Calculated properties

product complex for the gas-phase ligand-exchange reaction IrF6 + Al(CH3)3 → Ir(CH3)F5 + Al(CH3)2F, spin quartet
functional: PW6B95-D3(BJ)//ωB97X-D3(BJ)
remark: not checked against measurements; strong spin-orbit coupling is left out
enthalpy at 298 K relative to the separated reactants: -497.4 kJ/mol

initially bare HfO2(-111) (monoclinic phase) + 0.8 HF/nm² adsorbed, reaction HF(g) → HF(surface, split or whole), A = 1.31 nm² per surface cell
functional: r²SCAN+rVV10
remark: not checked against measurements; a rebuilt layer, which a real surface needn't reach
mean reaction energy (from zero up to this coverage): -2.24 eV

MoP (space group P-6m2), neutral Mo vacancy, removed Mo referred to the pure element
functional: r2SCAN
remark: not checked against measurements
defect formation energy: 2.3 eV

niobium trialuminide (space group #139), D0_22-ordered, no deviation from stoichiometry
functional: PBEsol + transition-state theory with r²SCAN vibrations
remark: the same calculation in r2SCAN missed its lab check on diffusion in compounds; leaves out a mechanism that could be faster; a lower path may exist
Arrhenius activation energy at 300 °C of the net-transport (not tracer) diffusivity of Al (along c): 3.20 eV
log10 of the net-transport (not tracer) diffusivity of Al in cm²/s at 100 °C (along c): -43.9
log10 of the net-transport (not tracer) diffusivity of Al in cm²/s at 300 °C (along c): -28.9
log10 of the net-transport (not tracer) diffusivity of Al in cm²/s at 400 °C (along c): -24.7

Pd5SnSi (space group #123), r2SCAN-relaxed structure
functional: LAK
product ρλ of resistivity and mean free path (constant mean free path, along a): 27.2 ×10⁻¹⁶ Ω m²
product ρλ of resistivity and mean free path (constant mean free path, along c): 25.1 ×10⁻¹⁶ Ω m²
product ρλ of resistivity and mean free path (constant mean free path, from the conductivity's mean over directions): 26.5 ×10⁻¹⁶ Ω m²

amorphous phase of In-Ga-Zn-O with 2:1:1 cation stoichiometry, In atom (bonded to 5 O; 3.60 Å from the defect) at an O vacancy holding two H (charge +2; as one H on metal and a hydroxyl; the missing O was bonded to 4 In; nearest metals In at 2.0 Å, In at 2.3 Å, In at 2.4 Å, In at 2.7 Å and In at 3.6 Å)
functional: r2SCAN
remark: such values missed their lab check, which had only other elements; a learned potential made the glass
quadrupole coupling C_Q of ¹¹⁵In: 177 MHz
field-gradient asymmetry η: 0.63

gaseous Ru(dmae)2, name: bis(2-dimethylaminoethoxo)ruthenium
functional: B2GP-PLYP-D3(BJ)//ωB97X-D3(BJ)
remark: not checked against measurements
anion vertical detachment energy: 0.40 eV

zirconium trialuminide (space group #221), Al(Zr) center
functional: PBEsol + dilute-defect thermodynamics
remark: not checked against measurements
effective formation energy at low temperature (stoichiometric crystal): 1.45 eV